[TiO(C6H5NO2)(H2O)4]2+ (solvent: water), octahedral, singlet, ligand bound by 1 carboxyl O, protonated at ring N; ligand, in any protonation state: picolinate
functional: B3LYP-D4/C-PCM with 12 explicit outer waters
Ti–O(ligand carboxyl) bond distance (mean): 1.991 angstrom
Ti–oxo bond length (avg.): 1.645 angstrom
mean Ti–O(H2O) bond length: 2.176 angstrom
no. of H-bonds donated to outer H₂O: 8
no. of H-bonds accepted from outer H₂O: 4